First-principles data

At the B3LYP-D4/C-PCM level, the second intermediate minimum on the reaction profile for Si–N scission by OH⁻ in the water-solvated silicon nitride model cluster Si(OH)₃-NHSi(NH₂)₃ (3 further explicit waters, etchant at 1 mol/L, associative path; at this point: adduct) shows a d(Si–N) for the bond to the leaving group of 2.074 Å.
At the ωB97M-V//r2SCAN+rVV10 level, the etch reaction LaCl3(s) + 3 iPrOH(g) → La(OiPr)3(g) + 3 HCl(g) of bulk LaCl₃ crystal [P63/m] (remark: only r2SCAN+rVV10 has a lab check's verdict) shows an overall ΔE per removed atom of 5.57 eV.
According to r2SCAN+rVV10, a surface Al atom (bonded to 3 O, and to Cl of the adsorbate; 0.3 Å above the adsorbate-free surface's top heavy atom) beside intact adsorbed WOCl4 on bare, unpassivated (0001) surface of the α polymorph of Al₂O₃ (adsorbate coverage of 0.73 per nm²) (remark: partly dissociated, with a bond stretched by over 18%; at best metastable, as a reacted form is lower; a bond of the surface opens) has a smallest bonded Al–O distance of 1.72 Å, a longest Al–O bond length of 1.74 Å and a substrate–adsorbate bond distance d(Al–Cl) of 2.44 Å.
According to transition-state theory on HSE06-D3(BJ)//r2SCAN+rVV10, the etch step (*Si)2SiCl2 + HCl(g) → (*Si)SiCl3 + *SiH (HCl breaking the Si-Si back bond; once the site has reacted with 1 HCl) on Cl-covered Si₀.₅Ge₀.₅(100) surface (2×1, 1 Cl on each dimer atom) (attack on the 2.38 Å bond of Si, initial distances to Cl, Cl, Si and Si of 2.06, 2.07, 2.36 and 2.38 Å respectively, 1.22 nm² slab cell) (remark: r2SCAN+rVV10 missed its lab check on barriers; includes the strain of a crowded layer; one random arrangement of the alloy; other bonds change too) has a log10(r/s⁻¹) for barrier crossing per vacant site from the gas at 1 Torr and 25 °C of -25.0, a log10(r/s⁻¹) for barrier crossing per vacant site from the gas at 1 Torr and 250 °C of -13.3, a log10(r/s⁻¹) for barrier crossing per vacant site from the gas at 1 Torr and 600 °C of -6.9, a log₁₀[k(25 °C)/s⁻¹] for reaction from the adsorbed complex of -19.6 and a log₁₀[k(250 °C)/s⁻¹] for reaction from the adsorbed complex of -6.9.
At the PBEsol on rescaled r2SCAN geometries level, C migration by the interstitial mechanism in IrO2 [P42/mnm] (at rest C takes a site of O and pushes that atom out) (remark: not checked against measurements) shows an activation energy for migration along [001] neglecting zero-point energy of 2.06 eV and a migration energy Em along [001] including r2SCAN ZPE of 2.03 eV.
According to rev-vdW-DF2, SiH₃Cl* → SiH₃* + Cl* over Si-terminated NbSi₂(101̄2) in the presence of 7.8 CH₃O per nm² (1.53 nm² surface supercell) (remark: not checked against measurements; the surface itself rearranges; an adsorbed state may be short-lived; it may split as it lands; the layer rearranges into a higher form than its reference, and a lower one may exist) has a ΔrE for separately adsorbed species of 0.37 eV.
At the transition-state theory on PBEsol level, an isolated Fe adatom at the B-type step (triangular microfacet) on Pd(111) (remark: the same calculation in r2SCAN+rVV10 missed its lab check on barriers; the adatom is metastable, as it's lower once it enters or rearranges the surface) shows a hop frequency per pathway along the bottom of the step at 25 °C of 1.7e+06 s⁻¹, a hop frequency per pathway along the bottom of the step at 100 °C of 2.9e+07 s⁻¹, a hop frequency per pathway along the bottom of the step at 250 °C of 7.5e+08 s⁻¹ and a hop frequency per pathway along the bottom of the step at 400 °C of 4.5e+09 s⁻¹.
According to optB86b-vdW on r2SCAN geometries, osmium substituting for tungsten (Os_W) in trigonal W₂C (tungsten hemicarbide) [P3̄1m] (remark: not checked against measurements) has a solution energy of Os relative to bulk Os and bulk W of 1.15 eV.
According to r2SCAN+rVV10, layered hexagonal AlN co-doped with 8.33 cat% Be and 8.33 cat% Sn, held flat (fully relaxed, single Al₄₀Be₄Sn₄N₄₈ SQS) has an effective coordination number of N of 4.3 and a mean interatomic distance from N to its bonded neighbors of 1.937 Å.
According to r2SCAN meta-GGA, B1-phase GaN with Zn occupying 25% and Mo occupying 8.33% of cation sites (fully relaxed, single Ga₃₂Zn₁₂Mo₄N₄₈ SQS) (remark: the same calculation in r2SCAN+rVV10 missed its lab check; an electronic state is unsure; a structure has almost no gap, so the k-mesh may be too coarse) has a relative energy with respect to the wurtzite phase of 672.0 meV per formula unit.
According to G0W0@ωB97X-D3(BJ)//ωB97X-D3(BJ), gaseous GeOBr2 (name: dibromooxogermanium) has a binding energy of occupied level 7 counted down from the HOMO, degenerate levels counted once of 13.2 eV, a binding energy of occupied level 8 counted down from the HOMO, degenerate levels counted once of 14.0 eV and a binding energy of occupied level 9 counted down from the HOMO, degenerate levels counted once of 17.4 eV.
According to r2SCAN+rVV10, the etch step (*O)3Si(NH2) + H2O(g) → (*O)2Si(NH2)(OH) + *OH (H2O breaking the Si-O back bond) on low-cristobalite SiO₂(101) with 4.9 NH₂ per square nanometre (1.63 nm² supercell) (remark: the surface is metastable, as it has a lower form) has a Si-O distance at the transition state (a bond that the reaction forms) of 1.81 Å, a O-H distance at the transition state (a bond that the reaction forms) of 1.19 Å, an oxygen–hydrogen separation in the transition state for the bond that breaks of 1.22 Å, a silicon–oxygen separation in the transition state for the bond that breaks of 2.00 Å and a ν_imag(TS) (lower bound) of 823 cm⁻¹.
According to PBE0-D3(BJ)/SMD//B3LYP-D4, the breaking of the Ga-N bond in a cluster model of GaN, GaCl₂(H₂O)-NH₂, on reaction with H₃PO₄ in the aqueous phase (plus 3 explicit H2O, etchant conc. 1 M, route beginning with attachment of the incoming group to the metal) (remark: this method missed its lab check; the change with temperature is unreliable; the metal has fewer neighbors than in many solids, so may react far more easily than its film; the metal may hold too few waters; ωB97M-V's barriers on metals are below measured ones) has a decadic logarithm of the Eyring–Polanyi rate per bond in s⁻¹ at 80 °C with etchant at 1 mol dm⁻³ of 5.9 and a decadic logarithm of the Eyring–Polanyi rate per bond in s⁻¹ at 160 °C with etchant at 1 mol dm⁻³ of 5.4.
At the PBEsol ΔSCF on r2SCAN+rVV10 geometries level, a surface Hf atom (bonded to 4 O and 2 F, and to O of the adsorbate; 1.1 Å below the adsorbate-free surface's top heavy atom) beside intact adsorbed N2O on HfO₂(001) (monoclinic, fluorinated, bridging F: 7.6 nm⁻²) (adsorbate coverage of 0.95 per nm²) (remark: its lab check passed, but had no case like this; one of several forms of this termination; the surface is metastable, as it has a lower form; its calibration, in a metal, may not carry over; less sure for a transition metal in a compound) shows a BE(Hf 4f7/2) relative to E_vac of the surface prior to adsorption (single-line experimental calibration) of 22.35 eV.
At the PBE0-D3(BJ)/SMD//B3LYP-D4 with 12 explicit outer waters level, the aqueous equilibrium [Ru(SO4)(H2O)5] + SO4²⁻ ⇌ [Ru(SO4)2(H2O)4]²⁻ + H2O (ligand, in any protonation state: sulfate) (remark: the same calculation in ωB97M-V/SMD missed its lab check; the method's mean absolute error on like measurements is 3.3 log units) shows a common logarithm of the equilibrium binding constant at 25 °C of 2.5.
At the HISS level, an As vacancy near the interface of Al₂O₃ on cation-terminated In₀.₅Ga₀.₅As(001) (4.9 Å deep in In₀.₅Ga₀.₅As, measured from interface 1 (upper cation-terminated (001) face of In₀.₅Ga₀.₅As against Al₂O₃), 2 Ga + 2 In neighbours) (remark: one site in one model; a metastable level in HSE06; not converged with the cell's size; the same calculation in HSE06 missed its lab check) shows a +3/+2 trap level above the In₀.₅Ga₀.₅As valence band edge of 0.20 eV.